Calculated properties

* (201)-oriented Sc<sub>2</sub>Hf<sub>3</sub>N<sub>4</sub> surface (C2/m): r2SCAN work function 3.17 eV